First-principles data

Calculations on monoclinic Ba5RaAs3I3 [Cm] with HSE06 yield an average bond length from Ra to its 3 closest atoms of 3.340 angstrom and an average bond length from Ba to its 3 closest atoms of 3.268 angstrom.